DFT results

Compound, Space group, Theory, Theoretical absorption onset relative to the band gap [eV], Photon energy hν at the 10 per micron onset of direct absorption [eV], Direct optical absorption coefficient α at λ = 589 nm [per μm], "Ideal solar cell efficiency η (thickness L = 0.5 μm, direct absorption) [%]"
Au2SiS3, Pnnm, r²SCAN+rVV10 shifted to the HSE06 gap, 0.54, 3.35, 0.36, 11.9
Sc2USr3P6, C2/m, r²SCAN shifted to the HSE06 gap, 0.10, 1.76, 29, 29.7
RhPSe, Pca21, r²SCAN shifted to the HSE06 gap, 0.48, 2.28, 0.00, 13.7
ScAcNa2Te4, P2/m, r²SCAN+rVV10 shifted to the HSE06 gap, 0.58, 2.56, 0.36, 14.6